Simulation summary

When InPt5Ge in P4/mmm, no. 123 is calculated with PBEsol, the electronic density of states near the Fermi level (within about 0.2 eV) is 0.472 states/eV per atom, the Voigt–Reuss–Hill shear modulus is 73.39 GPa, the Hill-averaged Young's modulus is 198.0 GPa, the elastic constant C11 is 292.8 GPa, the elastic constant C12 is 197.1 GPa and the elastic constant C13 is 173.4 GPa.
When Pt2Mo in Immm, no. 71 (at 12 GPa) is calculated with r2SCAN, the electronic density of states near the Fermi level (within about 0.2 eV) is 0.560 states/eV per atom and the average v_F is 5.817 10⁵ m/s.
We ran PBEsol on Al2CrNb3B2 in P3m1, no. 156 (on the lattice of Nb3CrAl2C2) and found that its electronic density of states near the Fermi level (within about 0.2 eV) is 0.444 states/eV per atom, its Voigt–Reuss–Hill shear modulus is 120.5 GPa, its Hill-averaged Young's modulus is 301.0 GPa, its elastic constant C11 is 343.2 GPa, its elastic constant C12 is 119.3 GPa and its elastic constant C13 is 142.5 GPa.
We ran PBEsol+D3 on SnCuAu2 in Fm-3m, no. 225 and found that its electronic density of states near the Fermi level (within about 0.2 eV) is 0.268 states/eV per atom and its average v_F is 9.136 10⁵ m/s.
We ran LDA on Fe2Y4Cd3 in P2/m, no. 10 and found that its electronic density of states near the Fermi level (within about 0.2 eV) is 0.999 states/eV per atom, its spin polarization around the Fermi energy is -25.86 % and its largest single-site spin moment (m_max) is 1.510 μ_B.
We ran GAM on Al4CuCo2 in R-3m, no. 166 (on the lattice of Ir2CuAl4) and found that its electronic density of states near the Fermi level (within about 0.2 eV) is 0.460 states/eV per atom.
When Rh5Ni3 in Cmmm is calculated with r2SCAN, the electronic density of states near the Fermi level (within about 0.2 eV) is 1.112 states/eV per atom, the spin polarization around the Fermi energy is -29.32 % and the largest single-site spin moment (m_max) is 0.953 μ_B.
We ran TASK on Ge2ZnS2Te in P-3m1, no. 164 and found that its electronic density of states near the Fermi level (within about 0.2 eV) is 0.018 states/eV per atom.
When Pb2CdBi2 in I4/mmm is calculated with HSE06 (remark: doubtful: it relaxed to a cell whose proportions differ from the given one's by over 8%), the electronic density of states near the Fermi level (within about 0.2 eV) is 0.352 states/eV per atom.
We ran PBEsol on ZnPt6Fe in P4/mmm, no. 123 and found that its electronic density of states near the Fermi level (within about 0.2 eV) is 0.814 states/eV per atom, its spin polarization around the Fermi energy is 2.33 %, its largest single-site spin moment (m_max) is 3.160 μ_B and its atomic orbital magnetic moment (most magnetic element) is 0.033 μ_B.
We ran r2SCAN on SnInCu in F-43m, no. 216 (+2% uniaxial strain along [100]) and found that its electronic density of states near the Fermi level (within about 0.2 eV) is 0.342 states/eV per atom and its average v_F is 11.78 10⁵ m/s.
When GaInSe2Te in Cm, no. 8 is calculated with LDA, the electronic density of states near the Fermi level (within about 0.2 eV) is 0.148 states/eV per atom.
When In3RhIr2Zr3 in P-62m, no. 189 is calculated with OFR2, the electronic density of states near the Fermi level (within about 0.2 eV) is 0.546 states/eV per atom.
When HfTa2S2Se4 in P3m1, no. 156 (at 2 GPa) is calculated with EV93, the electronic density of states near the Fermi level (within about 0.2 eV) is 0.562 states/eV per atom.
We ran OFR2 on ThCr2Si2-type Pd2BaAs2 (at 3 GPa) and found that its electronic density of states near the Fermi level (within about 0.2 eV) is 0.429 states/eV per atom.
We ran r2SCAN on Sn4CuPd2Ni in C2/m, no. 12 and found that its electronic density of states near the Fermi level (within about 0.2 eV) is 0.443 states/eV per atom.